[HSE06] ordered Hf0.5Zr0.5O2 (Pc), Al dopant on a Zr site paired with a N dopant on an O site, polar orthorhombic phase, Hf and Zr in alternate (001) planes, charge +3, spin 1/2, on the O site with 1 Hf and 2 Zr at a mean 2.11 Å, about C1 symmetry, nucleus: Zr with 7 O at 2.09 to 2.30 Å, 3.01 Å from the atom with the most spin (remark: the isotropic part is numerically unsure by about 3 MHz; the isotropic part lacks core polarization): smallest-magnitude principal value of the ⁹¹Zr hyperfine tensor = -2.56 MHz, intermediate-magnitude principal value of the ⁹¹Zr hyperfine tensor = -2.82 MHz, ⁹¹Zr hyperfine interaction tensor eigenvalue of greatest magnitude = -5.84 MHz